DFT results

α-cristobalite SiO2(101) with a single-silanol density of 4.9 nm⁻², band of the O-H stretch of weakly hydrogen-bonded OH bonded to Si (the lower in wavenumber of 2 such; 3 modes per cell) at the reacting site before the step O-SiMe3* + Al2Me6 → O-Al2Me5* + SiMe4 (earlier: SiMe3(NMe2) binds at O-H and loses NMe2 as HNMe2), in-plane cell area of 1.6 nm² | r2SCAN+rVV10 (remark: such values missed their lab check in r2SCAN+rVV10) | harmonic wavenumber of the band's lowest mode: 3689 cm-1 | harmonic wavenumber of the band's highest mode: 3697 cm-1